Calculated properties

| Crystal | Symmetry | System | Functional | Remark | Specific surface energy [J/m2] |
|---|---|---|---|---|---|
| cubic NiMg(110) slab | Pm3̄m | 10.6 Å thin film | r²SCAN+rVV10 | doubtful: it includes the strain energy of another functional's geometry | 1.54 |
| orthorhombic YZrPt₂(010) slab | Amm2 | 5.3 Å thin film | PW91 | doubtful: it includes the strain energy of another functional's geometry | 1.59 |